Computed values

PET-OMat-S (machine-learned potential) predicts that a sheet of Hf4VS8Se2 in Cm (1 layer) (remark: doubtful: it includes the strain energy of another functional's geometry) has a heat of formation of -1.36 eV per atom.
PBEsol gives O16 Si4 Ti1 Zr3 in C2, No. 5 (remark: doubtful: it relaxed to a cell whose proportions differ from the given one's by over 8%) a heat of formation of -3.10 eV per atom.
HSE06 gives Ta4 W5 in I4/mmm, No. 139 (remark: doubtful: it includes the strain energy of another functional's geometry) a heat of formation of -0.07 eV per atom.
MACE-MPA-0 (machine-learned potential) predicts that Al1 In1 Mg1 O6 Sn1 in R3, No. 146 has a heat of formation of -2.31 eV per atom.
r2SCAN predicts that Cu2 Mg1 Y1 in Fm3̄m, No. 225 has a heat of formation of -0.18 eV per atom.
r2SCAN predicts that Al1 Cu2 Ga5 La2 in Amm2, No. 38 has a heat of formation of -0.58 eV per atom.
PET-OMAD-S (machine-learned potential) gives CsRbAuCl in R3m a heat of formation of -1.02 eV per atom.
HSE06 predicts that Y3Ir2Pd in Cmmm has a heat of formation of -0.98 eV per atom.
MACE-MPA-0 (machine-learned potential) predicts that ThCr2Si2-type SrCo2Si2 in I4/mmm has a heat of formation of -0.53 eV per atom.
PBEsol gives Co3 Os1 V4 in Im3̄m, No. 229 a heat of formation of -0.13 eV per atom.
r2SCAN+SOC gives At3 K1 Rb2 in P3̄m1, No. 164 (remark: doubtful: it includes the strain energy of another functional's geometry) a heat of formation of -1.42 eV per atom.
LDA predicts that Au1 Rb1 S2 in P4/mbm, No. 127 (remark: doubtful: it includes the strain energy of another functional's geometry) has a heat of formation of -0.67 eV per atom.
HSE06 predicts that Ru1 Te3 V1 in R3̄, No. 148 (remark: doubtful) has a heat of formation of -0.52 eV per atom.
PBEsol predicts that Au1 Ba4 Rh2 Zn1 in P6̄m2, No. 187 has a heat of formation of -0.31 eV per atom.
r2SCAN+D3(BJ)-ATM+SOC predicts that Sc2Hf3N4 in P-3m1 (remark: doubtful: it includes the strain energy of another functional's geometry) has a heat of formation of -1.95 eV per atom.
PET-OMat-S (machine-learned potential) predicts that B2 PtAl in Pm-3m has a heat of formation of -0.94 eV per atom. Measurements on PtAl (P213) find a formation enthalpy of -47.95 kcal/mol (298 K).
PBEsol gives Bi1 In4 La3 O12 in Pm, No. 6 a heat of formation of -2.33 eV per atom.
r2SCAN+SOC gives AuCu3In in Imma (remark: doubtful: it includes the strain energy of another functional's geometry) a heat of formation of -0.05 eV per atom.
r2SCAN gives CdZn3S3Te in Imm2 a heat of formation of -0.77 eV per atom.
HSE06 predicts that Pd1 Se1 Y2 in R3̄m, No. 166 (remark: doubtful: it includes the strain energy of another functional's geometry) has a heat of formation of -1.44 eV per atom.
SevenNet-0 (machine-learned potential) predicts that Al1 Co1 Cu5 in I4mm, No. 107 has a heat of formation of -0.01 eV per atom.
MS1 gives an ultrathin sheet of Se4 Te2 Zr3 in C2/m, No. 12 (1 layer) (remark: doubtful: it includes the strain energy of another functional's geometry) a heat of formation of -1.25 eV per atom.
HSE06 predicts that Ag1 Al2 Co1 in P3̄m1, No. 164 (remark: doubtful: it includes the strain energy of another functional's geometry) has a heat of formation of -0.17 eV per atom.
r2SCAN predicts that Cd4 Gd3 La1 Pd8 in Pm3̄m, No. 221 (remark: doubtful: it includes the strain energy of another functional's geometry) has a heat of formation of -0.67 eV per atom.